Computed values

When CdPt2Ca2 in #71 is calculated with r²SCAN + SOC + Boltzmann transport (remark: the same calculation in r2SCAN missed its lab check), the electron-phonon resistivity at 673 K along [100] is 22.5 μΩ-cm, the b-axis phonon-limited resistivity at 673 K is 31.7 μΩ-cm, the electron-phonon resistivity at 673 K along [001] is 34.9 μΩ-cm and the direction-averaged phonon-limited resistivity at 673 K is 28.7 μΩ-cm. We ran r²SCAN ΔSCF on r²SCAN+rVV10 geometries on an N atom (bonded to C and W, and to Mo of the surface; one of 2 alike) of intact adsorbed W(NtBu)2(NMe2)2 on bare Mo(110) slab (θ = 0.65 nm⁻²) (remark: its lab check passed, but had no case like this; partly dissociated, with a bond stretched by over 18%; at best metastable, as a reacted form is lower) and found that its N 1s binding energy (referenced to the Fermi level, calibrated to one measured line) is 396.90 eV. When the gas-phase dissociative ionization e⁻ + BCl2(NC4H8) → BCl2⁺ + NC4H8 + 2 e⁻ (ligand: pyrrolidino) is calculated with B2GP-PLYP-D3(BJ)//ωB97X-D3(BJ) (remark: not checked against measurements), the thermochemical reaction threshold ΔE(0 K) is 12.70 eV. We ran binary-encounter-Bethe (BEB) theory on Hartree-Fock orbitals with an ωB97M-V threshold on gaseous Y(OAc)3 (name: tris(acetato)yttrium) (remark: not checked against measurements) and found that its electron-impact TICS at 100 eV is 23.7 Å², its electron-impact TICS at 200 eV is 20.1 Å², its electron-impact TICS at 500 eV is 12.5 Å² and its electron-impact TICS at 1000 eV is 7.71 Å². We ran optB88-vdW//rev-vdW-DF2 on dissociation of adsorbed Al(CH3)3 into adsorbed Al(CH3)2 and CH3 on the Al-terminated (001) surface of θ-CuAl2 carrying 2.2 1-dimethylamino-2-propoxide (dmap) ligands per nm² (1.83 nm² cell, dmap: 1-dimethylamino-2-propoxide) (remark: the same calculation in rev-vdW-DF2 missed its lab check on clean surfaces' barriers; the surface itself rearranges; the layer rearranges into a higher form than its reference, and a lower one may exist; getting through the layer probably has a higher barrier) and found that its reverse reaction barrier with respect to separately adsorbed products is 0.87 eV. When Si_Ru in a-Ru72B28 (average over sites) is calculated with r²SCAN (remark: not checked against measurements; a learned potential made the glass; some hops differ from the host atom's; sites were chosen for an easy hop of the host's atom), the vacancy binding energy, Eb, with a neighbouring Ru vacancy (positive if attractive) is 0.11 eV. We ran r²SCAN+rVV10 on the reaction N(surface) + 3/2 Br2(g) → 3 Br(surface) + 1/2 N2(g) on GaN(10-10) from a bare start, with 2.0 N per nm² substituted, each by 3 Br (0.99 nm² supercell) (remark: not checked against measurements) and found that its average reaction energy from zero to this coverage is -5.14 eV. When CH2CH2I on Rh(111) with 3.0 preadsorbed PF3 per nm² (supercell area of 1.01 nm²) is calculated with rev-vdW-DF2 (remark: this method missed its lab check on clean surfaces; an adsorbed state may be short-lived), the ΔE_form with CH4, HI and H2 gases as the energy reference is 0.67 eV. When Zr on the Hf sublattice at the (011) twin boundary of monoclinic HfO2 (q = 0, boundary area per solute 1.13 nm²) is calculated with DD-PBE0 (remark: not checked against measurements), the energy of the solute at its most stable segregation site minus that on a substitutional site in bulk HfO2 is -0.06 eV. When atomic C adsorbed on Al/Cu-terminated η2-CuAl(001) (axes b < c < a) is calculated with RPBE//rev-vdW-DF2 (remark: the same calculation in rev-vdW-DF2 missed its lab check), the formation energy ΔEf with respect to gaseous CH4 and H2 is 2.65 eV. We ran rev-vdW-DF2 on Rh4 cluster adsorbed on clean alpha-MoO3(010) (most stable structure located, not reacted with the substrate) (remark: the same calculation in r2SCAN+rVV10 missed its lab check; includes a change of depth between the clusters) and found that its fragmentation energy, N → 2 + 2 atoms, both fragments adsorbed is 0.60 eV. We ran PBEsol on r²SCAN geometries on substitutional W on the Mo site (W_{Mo}) in Mo3Si in #223 (element-rich limits at μi = μi(pure element) or where a vacancy formation energy reaches zero, other compounds neglected) (remark: not checked against measurements) and found that its W impurity formation energy in the Mo-rich limit, referenced to bulk W is 0.34 eV and its W impurity formation energy in the Si-rich limit, referenced to bulk W is -0.15 eV.